r²SCAN+rVV10 gives an atomically thin sheet of MoSeTe in Pnma (3 layers) (remark: doubtful) an electronic density of states near the Fermi level (within about 0.2 eV) of 0.191 states/eV per atom.